Simulation summary

r²SCAN+rVV10 predicts that Rb2SnTeS2 (C2/m, monoclinic) has a volume of 35.4 Å³/atom.
DFT (r2SCAN) gives Sc3CoGe2 (Pnma, orthorhombic) a scandium 3d occupation number per atom of 1.8, an occupied Sc 3d band center relative to the Fermi level of -1.89 eV, a cobalt 3d occupation number per atom of 7.9, an occupied Co 3d band center relative to the Fermi level of -1.93 eV, a germanium 4s occupation number per atom of 1.4 and an occupied Ge 4s band center relative to the Fermi level of -8.87 eV.
r²SCAN+rVV10 predicts that SrMnGe2S6 (C2/c, monoclinic) has an average net Bader charge per Sr atom of 1.56 e, an average net Bader charge per Mn atom of 1.23 e, an average net Bader charge per Ge atom of 1.44 e and an average net Bader charge per S atom of -0.95 e.
r²SCAN+U predicts that KCo(SO4)2 (P-1, triclinic) has an energy separation to the next valence band of the same spin of 0.00 eV.